Computed values

| formula | symmetry | case | functional | volume [Å³ per atom] |
|---|---|---|---|---|
| Cu₃AuN | #221 | - | HSE06 | 12.1 |
| ordered Ba₂Zn₀.₅Cd₀.₅ | #10 | - | r2SCAN+D3(BJ) | 44.2 |
| Hf₂CN₄ | #164 | - | SCAN+rVV10 | 12.0 |
| BeZnSe₂ | #26 | - | PET-MAD-S 1.6 (machine-learned potential) | 19.8 |
| BaMgPt₂Al | #119 | - | r2SCAN | 21.7 |
| Ge2Sn4SiC | Amm2 | -1.6% uniaxial strain along [100] | PBEsol | 24.6 |
| Ga₃AlPAs₃ | #156 | (0001) plane strained biaxially by -1% | GFN1-xTB (tight binding) | 22.6 |
| MnRhPtZn | #216 | - | HSE06 | 14.3 |
| MgTi2Sn | P4/mmm | - | PBEsol | 18.2 |
| Zn₃AgCu₂ | #123 | - | PET-OMAD-S (machine-learned potential) | 13.2 |
| ordered PbSe₀.₅Te₀.₅ | #166 | - | PET-OMAD-S (machine-learned potential) | 30.9 |
| Hf₂GaSb₃ | #115 | at 6 GPa | HISS | 20.7 |